First-principles data

Within DFT-r2SCAN, a Ga atom (with a share of the trapped electrons; neighbours O at 1.88, 1.95, 2.03 and 2.09 Å; nearest metal Ga at 2.41 Å; 2.56 Å from the defect) at interstitial H (charge -1; as a hydroxyl; nearest metals Ga at 2.4 Å, Ga at 2.6 Å, Ga at 2.7 Å, Zn at 3.0 Å and Ga at 3.2 Å) in amorphous Ga-Zn oxide (Ga:Zn = 5:1) (remark: such values missed their lab check; a learned potential made the glass; metals trap two of the electrons) is found to have a ⁷¹Ga NMR quadrupolar coupling parameter C_Q of -32.3 MHz and an EFG tensor asymmetry of 0.17.
The Al–Si complex (Al_Hf–Si_Hf) in m-hafnium(IV) oxide (charge 0, spin 1/2, about C1 symmetry, nucleus: O with 4 Hf at 2.14 to 2.32 Å, 2.49 Å from the atom with the most spin) was studied in r2SCAN on HSE06 geometries (remark: a lower, rearranged state exists), where its electric quadrupole interaction constant eQV_zz/h of O-17 equals -0.85 MHz and its Voronoi spin population of the atom equals 0.047 electrons.
Within r2SCAN+rVV10, a Si atom (bonded to 3 H, and to 3 Ru of the surface) of intact adsorbed SiH2 on Ru(0001), with a full layer of H in fcc hollows (coverage 0.99 per nm²) (remark: a bond of the surface opens) is found to have a length of the shortest silicon–hydrogen bond of 1.49 angstrom, a maximum Si–H bond length of 1.66 angstrom, a distance from Si to the nearest surface Ru atom of 2.36 angstrom, a longest adsorbate–surface Si–Ru bond of 2.84 angstrom and a height relative to the topmost heavy atom of the surface before adsorption of 2.1 angstrom.
the reaction [TiO(OH)4]²⁻ + C7H6O3 ⇌ [Ti(C7H4O3)(OH)4]²⁻ + H2O in aqueous solution (ligand, in any protonation state: salicylate) was studied in r2SCAN-D4/SMD//B3LYP-D4 with no outer waters (remark: not checked against measurements, and ωB97M-V/SMD's mean absolute error on binding constants is 9.3 log units), where its log10(Keq) at T = 25 °C equals 13.5.
Within DFT-r2SCAN, the C–O complex (C_i–O_i) in 4H-carborundum (4H polytype, charge -2, C1 symmetry, local vibrational mode: the 3rd highest of 4 found about its light atoms, mainly a stretch of C-O) (remark: may lie within the host's longitudinal optical band) is found to have a ν_harm of 1006 cm-1, a vibrational frequency in the harmonic approximation with the defect's C labelled as ¹³C rather than ¹²C of 996 cm-1 and an ω_harm (¹⁶O→¹⁸O at defect O) of 987 cm-1.
Within RPBE-D3//r2SCAN+rVV10, pyridine adsorbed on hydroxylated monoclinic ZrO2(-111), with 2.3 terminal OH, 2.3 bridging OH and 2.3 H2O per nm² (coverage 0.75 per nm², intact) (remark: not checked against measurements) is found to have a ΔE_ads (negative means binding) of -1.13 eV.
Within r2SCAN on HSE06 geometries, interstitial Ir in β-Si3N4 [P63/m] (charge 0, spin 1/2, about C1 symmetry, nucleus: N with 3 Si at 1.73 to 1.74 Å, 3.18 Å from the atom with the most spin) is found to have a ¹⁴N quadrupole coupling constant e²qQ/h of -2.30 MHz and a Voronoi spin population of the atom of 0.014 electrons.
Within LAK on r2SCAN geometries, a Ga atom (bonded to 4 O; to 5 O without the defect; 2.52 Å from the defect) at an O vacancy (charge +2; the missing O was bonded to 1 In and 2 Ga; nearest metals Ga at 2.4 Å, In at 2.5 Å, Ga at 2.5 Å, In at 3.1 Å and Ga at 3.6 Å) in amorphous In-Ga mixed oxide with a molar In-to-Ga ratio of 1:2 (remark: such values missed their lab check; a learned potential made the glass; includes a lasting rearrangement of the glass; the sign means little, as η is near 1) is found to have a ⁷¹Ga NMR quadrupolar coupling parameter C_Q of 13.9 MHz.
A C-for-O substitution (C_O) in zinc monoxide (net spin 1 μB at charge +3 and 0 μB at charge +2, in a metastable form at charge +3) was studied in DFT-r2SCAN (remark: one charge is never the lowest (negative U); such values missed their lab check), where its E_rel (q = +3, from the q = +2 geometry) equals 0.77 eV, its S (q = +3, from the q = +2 geometry) equals 54, its accepting-mode phonon energy ħΩ for charge state +3, along the +3/+2 configuration coordinate equals 11 meV, its E_rel (q = +2, from the q = +3 geometry) equals 0.84 eV, its S (q = +2, from the q = +3 geometry) equals 46 and its accepting-mode phonon energy ħΩ for charge state +2, along the +3/+2 configuration coordinate equals 14 meV.
a substrate-free ZrO2 film with a thickness of 6 cation layers, cut parallel to the (001) plane of the polar Pca21 crystal (polar axis c, 1×2 cell, with 2 × (OH⁻ added on the positive face and H⁺ added on the negative face), doped with 1 Zn for Zr and 1 O vacancy per 53 Å² cell, dopants in the outermost cation layer at the polarization's positive face) was studied in r2SCAN on r2SCAN+rVV10 geometries (remark: the same calculation in r2SCAN+rVV10 missed its lab check; the doped film is only metastable; the doped film is only metastable with the dopants in the middle; includes a rearrangement of a face with the dopants in the middle), where its E_seg, energy with the dopant at the segregated site minus that with it at the film center equals -0.302 eV per Zn.
Within r2SCAN+rVV10, Ga+Lu co-substituted rocksalt AlN (cation-site fractions: 4.17% Ga, 4.17% Lu) (stress-free, one quasi-random Al44Ga2Lu2N48 cell) is found to have an average AIM (Bader) charge of Al of 2.54 e, an average AIM (Bader) charge of Lu of 1.94 e, an average AIM (Bader) charge of Ga of 1.78 e and an average AIM (Bader) charge of N of -2.48 e.
Within optB88-vdW//rev-vdW-DF2, SiH3SiH2SiH2 adsorbed on Si-terminated MnP-type RhSi(011) (axes b < a < c) precovered with 12.6 Si per nm² (1.58 nm² cell) (remark: the same calculation in rev-vdW-DF2 missed its lab check on clean surfaces; the search may have missed a lower arrangement of the layer) is found to have a formation energy ΔEf with respect to gaseous SiH4 and H2 of -0.87 eV and a shift in adsorption energy vs. the clean surface (positive if weaker) of 0.67 eV.
GaN (P63mc) with Sb on 2.78% of the N sites (1.2×10²¹ cm⁻³) (periodic array of neutral dopants, at the undoped r2SCAN lattice, no spin-orbit coupling) was studied in DFT-r2SCAN (remark: the same calculation in HSE06 missed its lab check; other states lie between the host-like edges), where its calculated energy gap change due to doping, between the band edges of host character equals 0.197 eV.
the reaction HCOOH* → HCO* + OH* on Rh(211) precovered with 1.7 (MeCp) per nm² (1.78 nm² cell) was studied in rev-vdW-DF2 (remark: not checked against measurements; the layer rearranges into a lower form than its reference; the layer has a lower arrangement that the search missed), where its reaction energy with each species adsorbed separately equals -0.59 eV.
Within PBEsol ΔSCF on r2SCAN geometries, Cl on Se's site next to N on Se's site in zinc-blende ZnSe [F-43m] (charge 0, atom: N with 4 Zn at 1.92 to 1.99 Å, part of the defect) (remark: such values missed their lab check) is found to have a N 1s XPS chemical shift vs. N on the Se site (q = -1) of 0.40 eV.
Within PBEsol ΔSCF on r2SCAN+rVV10 geometries, a Cl atom (bonded to Zr, and to Ga of the surface; one of 2 alike) of intact adsorbed ZrCl4 on clean GaAs(110) surface (coverage 0.74 per nm²) (remark: not checked against measurements) is found to have a Cl 2p3/2 core-electron binding energy shift (ΔCEBE) relative to Cl bound to Zr in an isolated ZrCl4 molecule of -2.19 eV.